La₂YAlO₆ (I4/m) | RPA@r2SCAN | heat of formation: -3.59 eV/atom